Computed values

bimolecular gas-phase exchange TiHI3 + BH3 → TiH2I2 + BH2I / PBE0-D3(BJ)//ωB97X-D3(BJ) (remark: not checked against measurements) / molar reaction enthalpy Δ_rH at T = 298 K 115.8 kJ/mol
alpha-Al2O3 (R-3c), Al-site Zn adjacent to Al-site Zn, charge -1, spin 1/2, about C1 symmetry, nucleus: O with 2 Al at 1.86 to 1.96 Å and 2 Zn at 1.96 to 2.08 Å, with the most spin / DD-PBE0 on HSE06 geometries (remark: HSE06, which gave the structure, may spread the hole too far) / isotropic hyperfine interaction with the oxygen-17 nucleus -39.3 MHz / uniaxial hyperfine constant b of the oxygen-17 nucleus (A∥ = a + 2b) -89.7 MHz / electric quadrupole interaction constant eQV_zz/h of O-17 -11.6 MHz / Voronoi spin population of the atom 0.547 electrons
(111) face of TiN with NH filling all positions of the missing next nitrogen layer, C atom (in C9H21O3Ti; bonded to 3 H and C; one of 6 alike) of the adsorbed product of the step N-H* + Ti(OiPr)4 → N-Ti(OiPr)3* + iPrOH, coverage = 1.08/nm2 / r²SCAN ΔSCF on r²SCAN+rVV10 geometries (remark: not checked against measurements; an idealized termination; the product may have lower forms) / initial-state part of the C 1s shift (relative to C bonded to 3 H and C in gaseous Ti(OiPr)4, after adding the adsorbate-free surface's work function) -0.15 eV
wurtzite ZnO, Zn-site Ag adjacent to the O vacancy, charge 0, spin 1/2, about Cs symmetry, nucleus: O with 4 Zn at 1.95 to 1.99 Å, 3.49 Å from the atom with the most spin, mean of 2 alike / hybrid DFT (HSE06) (remark: this charge is never the stable one) / ¹⁷O A-tensor eigenvalue of smallest magnitude -11.2 MHz / oxygen-17 hyperfine interaction tensor eigenvalue with the middle absolute value -11.3 MHz / ¹⁷O HFC principal value A_ii (greatest in magnitude) -26.7 MHz / core spin-polarisation contribution to A_iso(¹⁷O) 4.07 MHz
amorphous In-Ga oxide (In:Ga = 3:1), In atom (with a share of the trapped electrons; neighbours O at 2.11, 2.11, 2.26 and 2.42 Å; nearest metal Ga at 2.74 Å; 1.66 Å from the defect) at an O vacancy with one H 3.6 Å away (charge -1; as H on metal; the missing O was bonded to 3 In and 1 Ga; the metals nearest to the vacant site are Ga at 1.3 Å, In at 1.7 Å, In at 2.6 Å, In at 2.6 Å and In at 3.7 Å) / LAK on r²SCAN geometries (remark: such values missed their lab check, which had only other elements; a learned potential made the glass; metals trap two of the electrons, and in HSE06 such forms are almost never as stable as charge +1) / ¹¹⁵In NMR quadrupolar coupling parameter C_Q -296 MHz / EFG asymmetry parameter η 0.61
SrTiO3(001) (tetragonal phase, TiO2 termination, no adsorbates), etch step PF3(g) → F (on 1 Ti) + PF2 (on 1 O and 1 Ti) (PF3 breaking its P-F bond), 1.21 nm^2 surface supercell / transition-state theory on rev-vdW-DF2//r²SCAN+rVV10 (remark: not checked against measurements) / lg(r/s⁻¹) per free surface site at 250 °C, starting from the gas at a pressure of 1 Torr 4.4 / lg(r/s⁻¹) per free surface site at 600 °C, starting from the gas at a pressure of 1 Torr 3.1
Si monovacancy on the Pd termination of Fe2P-type Pd2Si(11-20), ideal surface with the energetically preferred termination / DFT (PBEsol) (remark: the same calculation in r2SCAN missed its lab check on pure metals' adatoms; its lowest form is Pd vacancy plus Pd on Si's site; a lower path may exist; this ideal face wouldn't be stable in equilibrium; the crystal distorts easily, so it may depend on the cell) / height of the saddle point above the unreconstructed defect for motion across [001] 1.12 eV
Al0.25Ga0.75N capped with Si3N4 on its polar surfaces, N atom (bonded to 1 Al at 1.82 Å and 2 Ga at 1.85 to 1.87 Å; 3.6 Å from the defect's centre; 0.9 Å into the Al0.25Ga0.75N from the interface at the N face (000-1) of Al0.25Ga0.75N) at an N vacancy (charge +1; 2.3 Å into the amorphous Si3N4 from the interface at the N face (000-1) of Al0.25Ga0.75N) in a stack / r²SCAN ΔSCF on HSE06 geometries (remark: atoms' shifts narrowly missed their lab check; one small model of the interface; includes a wider rearrangement of the stack; a bond of the stack has broken; a lower structure may be missing) / N 1s binding energy shift with respect to the same atom without the defect -2.26 eV